First-principles data

| Crystal | System | Functional | Remark | O 1s BE (vs. E_vac of the adsorbate-free surface, one-point calibration to experiment) [eV] | Oxygen 1s core-electron binding energy shift (ΔCEBE) from the same level in the substrate [eV] |
|---|---|---|---|---|---|
| amine-functionalized monoclinic HfO2(001) bearing 3.8 bridging NH2 and 3.8 bridging OH groups per square nanometer | O atom (in C5HF6O2; bonded to C; accepting an H bond from O) of reacted hexafluoroacetylacetone (enol) (split into C5HF6O2 (on Hf) and H (on O)), coverage 0.95 per nm² | PBEsol ΔSCF on r²SCAN+rVV10 geometries | its lab check passed, but had no case like this; the surface is metastable, as it has a lower form; other products may be lower | 536.32 | 1.51 |